DFT results

When the band of the symmetric C-H stretch of CH3 bonded to Ge (one mode per cell) at the reacting site after the step SiH3CH3(g) → SiH3* + CH3* (at the two atoms of one dimer (bare Ge and bare Ge)) on (001) face of silicon (2×1 structure, rest of the surface covered with H) (2.4 nm² surface cell) is calculated with rev-vdW-DF2 (remark: the product may have lower forms), the harmonic wavenumber is 2942 cm-1.
When the band of the antisymmetric In-C stretch of CH3 bonded to In (one mode per cell) at the reacting site after the step O-H* + InMe3 → O-InMe2* + CH4 on low-cristobalite SiO2(101) (single-silanol coverage: 4.9 nm⁻²) (1.6 nm² surface cell) is calculated with PBEsol (remark: such values missed their lab check in r2SCAN+rVV10; the product may have lower forms), the harmonic wavenumber is 535 cm-1.